DFT (r2SCAN) gives tetragonal Mg6CuGa (space group I4/mmm) a hyperbolic window width of 0.00 eV and an avg. Im ε_inter for λ from 800 to 2500 nm of 59.

DFT (r2SCAN) gives orthorhombic Ti4CuGa (space group Cmmm) a hyperbolic window width of 0.00 eV and an avg. Im ε_inter for λ from 800 to 2500 nm of 26.

DFT (r2SCAN) predicts that Ru2ZnSi (space group Cmcm) has a hyperbolic window width of 0.00 eV and an avg. Im ε_inter for λ from 800 to 2500 nm of 30.

DFT (r2SCAN) gives orthorhombic BaPt2Si (space group Pnma) a hyperbolic window width of 0.00 eV and an avg. Im ε_inter for λ from 800 to 2500 nm of 26.

DFT (r2SCAN) gives tetragonal Sr2PtAu3In4 (space group P-4m2) a hyperbolic window width of 0.00 eV and an avg. Im ε_inter for λ from 800 to 2500 nm of 41.

DFT (r2SCAN) predicts that orthorhombic LaNiC2 (space group Amm2) has a hyperbolic window width of 0.17 eV and an avg. Im ε_inter for λ from 800 to 2500 nm of 7.5.

DFT (r2SCAN) predicts that tetragonal Ni12Sn3Te (space group P4/mmm) has a hyperbolic window width of 0.00 eV and an avg. Im ε_inter for λ from 800 to 2500 nm of 55.

DFT (r2SCAN) gives orthorhombic CaIrZn2 (space group Cmcm) a hyperbolic window width of 0.00 eV and an avg. Im ε_inter for λ from 800 to 2500 nm of 33.

DFT (r2SCAN) predicts that monoclinic Y3Pt2Ga4 (space group C2/m) has a hyperbolic window width of 0.00 eV and an avg. Im ε_inter for λ from 800 to 2500 nm of 40.

DFT (r2SCAN) gives tetragonal YNi4Ge2 (space group P4_2/mnm) a hyperbolic window width of 0.00 eV and an avg. Im ε_inter for λ from 800 to 2500 nm of 44.

DFT (r2SCAN) gives HfTiZn2 (space group P4/mmm) a hyperbolic window width of 0.00 eV and an avg. Im ε_inter for λ from 800 to 2500 nm of 25.

DFT (r2SCAN) predicts that tetragonal Pt12In3Sb (space group P4/mmm) has a hyperbolic window width of 0.00 eV and an avg. Im ε_inter for λ from 800 to 2500 nm of 33.

DFT (r2SCAN) predicts that monoclinic La5Cu2Ag5 (space group C2/m) has a hyperbolic window width of 0.00 eV and an avg. Im ε_inter for λ from 800 to 2500 nm of 45.

r²SCAN+rVV10 gives trigonal Sb4PTe7 (space group P-3m1) a hyperbolic window width of 0.00 eV and an avg. Im ε_inter for λ from 800 to 2500 nm of 64.

DFT (r2SCAN) gives trigonal Zn2Ga4Al3 (space group P3m1) a hyperbolic window width of 0.00 eV and an avg. Im ε_inter for λ from 800 to 2500 nm of 101.

DFT (r2SCAN) gives orthorhombic Sc2HfIr3 (space group Cmmm) a hyperbolic window width of 0.00 eV and an avg. Im ε_inter for λ from 800 to 2500 nm of 29.

DFT (r2SCAN) gives monoclinic Ni8GeAs2 (space group C2/m) a hyperbolic window width of 0.00 eV and an avg. Im ε_inter for λ from 800 to 2500 nm of 40.

DFT (r2SCAN) gives hexagonal Ta4InSnC2 (space group P-6m2) a hyperbolic window width of 0.00 eV and an avg. Im ε_inter for λ from 800 to 2500 nm of 37.

DFT (r2SCAN) gives orthorhombic IrCuIn2 (space group Amm2) a hyperbolic window width of 0.00 eV and an avg. Im ε_inter for λ from 800 to 2500 nm of 29.

DFT (r2SCAN) gives ScZr12Al3 (space group P4/mmm) a hyperbolic window width of 0.00 eV and an avg. Im ε_inter for λ from 800 to 2500 nm of 54.

DFT (r2SCAN) predicts that monoclinic Ba2Hg3Sn (space group Cm) has a hyperbolic window width of 0.00 eV and an avg. Im ε_inter for λ from 800 to 2500 nm of 27.

DFT (r2SCAN) gives Mg6GaAl (space group Amm2) a hyperbolic window width of 0.00 eV and an avg. Im ε_inter for λ from 800 to 2500 nm of 80.

DFT (r2SCAN) gives Pd8Bi4Se (space group Pmm2) a hyperbolic window width of 0.00 eV and an avg. Im ε_inter for λ from 800 to 2500 nm of 54.

DFT (r2SCAN) predicts that orthorhombic Y2PdS (space group Cmcm) has a hyperbolic window width of 0.00 eV and an avg. Im ε_inter for λ from 800 to 2500 nm of 21.